Compound, Symmetry, System, Theory, Result
indium gallium zinc oxide, "R3m, no. 160", "Ta incorporated on the Zn sublattice (TaZn), ordered cell, defect charge +3", DFT-r2SCAN, minimum principal value of the onsite force-constant tensor Φii of the tantalum atom 38.0 eV/Å²; intermediate principal on-site spring constant k_mid of tantalum 47.8 eV/Å²; Ta self-force constant along the stiffest principal axis 47.8 eV/Å²
diamond cubic Si, Fd-3m, "Ta on Si's site, charge -1, 2 unpaired electrons", DFT-r2SCAN, onsite force constant Φii of the tantalum atom along any direction 15.6 eV/Å²
w-aluminum nitride, -, "Ta interstitial (Ta_i), charge state +5", DFT-r2SCAN, minimum principal value of the onsite force-constant tensor Φii of the tantalum atom 34.1 eV/Å²; intermediate principal on-site spring constant k_mid of tantalum 34.1 eV/Å²; Ta self-force constant along the stiffest principal axis 40.0 eV/Å²